{"formula": "Cu4Al", "sg": "I4/m", "xc": "r²SCAN", "intraband plasma frequency [eV]": 8.55, "square root of the mean-square Fermi velocity [×10⁵ m/s]": 11.0, "product of resistivity and mean free path [×10⁻¹⁶ Ω m²]": 7.67, "minimum unscreened plasma frequency [eV]": 8.54, "largest intraband plasma frequency [eV]": 8.56, "ρλ product along the best axis [×10⁻¹⁶ Ω m²]": 7.67}
{"formula": "Pt6InAs", "sg": "P4/mmm", "xc": "r²SCAN", "Vzz(In) [×10²¹ V/m²]": 0.77, "EFG asymmetry parameter η at the In site": 0.00, "absolute value of the nuclear quadrupole coupling constant of indium [MHz]": 14.3, "highest nuclear quadrupole resonance frequency of indium [MHz]": 2.39, "Vzz(As) [×10²¹ V/m²]": -0.34, "EFG asymmetry parameter η at the As site": 0.00}